Computed values

According to hybrid DFT (HSE06), the (110) surface of Y2RuNi (space group No. 225) (4.7 Å thick film) (remark: doubtful: it includes the strain energy of another functional's geometry) has an E_surf of 1.26 J/m^2. According to hybrid DFT (HSE06), a neutral tantalum antisite on the molybdenum site (TaMo) (site 5 of 5) in TaWMo5 (space group No. 107) (35-site supercell) has a mean density of states in a window of roughly ±0.4 eV centred on E_F of 0.347 states/eV per atom. At the DFT (r2SCAN) level, the neutral iridium vacancy (VIr) (next to 10 Ir and 2 Zn) in Ir7Zn (space group No. 225) (32-site supercell) shows a mean outward NN displacement Δr around the defect of -0.022 angstrom and a displacement d_max of the most displaced host atom of 0.139 angstrom. At the SCAN level, a neutral oxygen interstitial (O_i) in Ba2TiNbO6 (space group No. 123) (30-atom cell, chemical potentials of the pure elements) (remark: doubtful: it includes the strain energy of another functional's geometry) shows an E_form of -0.71 eV.